BaAlBSnO6 (R3); r²SCAN (remark: doubtful: the cell and its end members may not have kept one structure); energy of mixing from BaB2SnO6 and BaAl2SnO6 in the R-3 structure: 154.2 meV/atom